Calculated properties

Q: What does HSE06 hybrid DFT give for bismuth replacing mercury (Bi(Hg)) in trigonal mercury(II) oxide (HgO) [P3_221] (1-in-12 replacement) (remark: doubtful: it includes the strain energy of another functional's geometry)?
A: The substitution energy is -0.24 eV.

Task: estimate the HSE06 hybrid DFT result for bromine replacing selenium (Br(Se)) in tetragonal Pd8 Se1 Zn2 [P4/mmm] (1-in-4 replacement).
Answer: substitution energy 1.90 eV

Task: estimate the r2SCAN meta-GGA result for Zn substituting for Li in Li2CuAs [P-3m1] (1 in 36).
Answer: substitution energy 1.77 eV

Task: estimate the optB86b-vdW result for zirconium replacing tantalum (Zr(Ta)) in orthorhombic Al2 Ta1 [Pnma] (1-in-8 replacement) (remark: doubtful: it includes the strain energy of another functional's geometry).
Answer: substitution energy -0.67 eV

Q: What does HSE06 hybrid DFT give for germanium replacing antimony (Ge(Sb)) in rhombohedral Cs3 Sb1 Te3 [R3m] (1-in-4 replacement)?
A: The substitution energy is 0.70 eV.

Q: What does HSE06 hybrid DFT give for aluminum replacing platinum (Al(Pt)) in damiaoite (PtIn2) (1-in-8 replacement) (remark: doubtful)?
A: The substitution energy is 2.11 eV.

Task: estimate the HSE06 hybrid DFT result for calcium replacing tantalum (Ca(Ta)) (site 2 of 2) in 6R-tantalum(IV) sulfide [R3m] (1-in-8 replacement) (remark: doubtful: it includes the strain energy of another functional's geometry).
Answer: substitution energy 1.54 eV

Task: estimate the SevenNet-l3i5 (machine-learned potential) result for tungsten replacing tantalum (W(Ta)) (12-fold site) in tetragonal B2 Ta3 [P4/mbm] (1-in-18 replacement).
Answer: substitution energy 0.05 eV

Q: What does GGA-PBEsol give for Pd substituting for Au in TiAu2 [I4/mmm] (1 in 18)?
A: The substitution energy is -0.55 eV.

Q: What does GGA-PBEsol give for As substituting for N (next to 5 In and 1 Sc) in ScInN2 [Pmma] (1 in 16)?
A: The substitution energy is 3.15 eV.

Task: estimate the HSE06 hybrid DFT result for Ta substituting for Zr (site 1 of 2) in Zr2WTi2C5 [R3m] (1 in 8).
Answer: substitution energy -0.10 eV

Q: What does HSE06 hybrid DFT give for cadmium replacing gallium (Cd(Ga)) in tetragonal Ga1 Pt4 Sn1 [P4/mmm] (1-in-4 replacement)?
A: The substitution energy is 2.17 eV.

Q: What does GGA-PBEsol give for lead replacing silicon (Pb(Si)) in chalcopyrite zinc silicon phosphide (1-in-8 replacement)?
A: The substitution energy is 1.75 eV.

Task: estimate the GGA-PBEsol result for tin replacing bismuth (Sn(Bi)) (site 2 of 2) in triclinic Bi2 Br7 Cs1 [P-1] (1-in-8 replacement).
Answer: substitution energy 0.52 eV

Q: What does DFT-LDA give for antimony replacing silicon (Sb(Si)) in α-iron disilicide (1-in-36 replacement) (remark: doubtful: it includes the strain energy of another functional's geometry)?
A: The substitution energy is 2.44 eV.

Task: estimate the GGA-PBEsol result for arsenic replacing phosphorus (As(P)) in tetragonal In2 Ni8 P1 [P4/mmm] (1-in-4 replacement).
Answer: substitution energy 1.22 eV

Task: estimate the r2SCAN meta-GGA result for bromine replacing selenium (Br(Se)) in a sheet of Sb1 Sc1 Se1 Te2 (1-in-4 replacement).
Answer: substitution energy 0.52 eV

Task: estimate the GGA-PBEsol result for yttrium replacing scandium (Y(Sc)) in hexagonal lutetium scandate (LuScO3) [P6_3/mmc] (1-in-6 replacement).
Answer: substitution energy 0.41 eV

Task: estimate the MACE-MPA-0 (machine-learned potential) result for Mg substituting for Ti (next to 4 Ir, 4 Rh and 4 Ti) in Ti3IrRh2 [P4/mmm] (1 in 12).
Answer: substitution energy 0.23 eV

Q: What does SOGGA give for Al substituting for B (site 2 of 2) in CuB4O7 [Cmcm] (1 in 16) (remark: doubtful: it includes the strain energy of another functional's geometry)?
A: The substitution energy is 0.18 eV.

Task: estimate the r2SCAN meta-GGA result for platinum replacing ruthenium (Pt(Ru)) in rhombohedral Ba1 In3 Ru1 [R-3m] (1-in-7 replacement).
Answer: substitution energy -0.70 eV

Task: estimate the r2SCAN meta-GGA result for Sb substituting for Al in double perovskite Sr2AlTaO6 [Fm-3m] (1 in 4).
Answer: substitution energy 8.14 eV

Task: estimate the r2SCAN meta-GGA result for nickel replacing silicon (Ni(Si)) in hexagonal barium disilicide (BaSi2) [P6/mmm] (1-in-24 replacement) (remark: doubtful).
Answer: substitution energy -1.27 eV

Task: estimate the r2SCAN meta-GGA result for oxygen replacing nitrogen (O(N)) (4-fold site) in orthorhombic Ba5 F2 N4 Nb1 [Amm2] (1-in-16 replacement).
Answer: substitution energy -2.86 eV